formula & symmetry & theory & remark & mixing enthalpy with respect to Pnma VO2 and Pnma NbO2 [meV atom⁻¹] \\
\hline
NbV3O8 & Pm & r2SCAN & doubtful: the cell and its end members may not have kept one structure & -64.12 \\